According to rev-vdW-DF2, 1,3-butadiene adsorbed on bare Cu(111) (coverage 1.14 × 10¹⁴ cm⁻², molecular state) has a d_min(C_ads-Cu_surf) of 2.21 Å.